First-principles data

DD-RSH-CAM predicts that an iron-on-indium substitution (Fe_In) in InAl3As4 [#215] (ordered alloy) has a r_min(Fe–As), charge state q = 0 of 2.49 Å, an off-centre displacement of the Fe atom at charge 0 of 0.00 Å, a r_min(Fe–As), charge state q = -1 of 2.52 Å and an off-centre displacement of the Fe atom at charge -1 of 0.00 Å.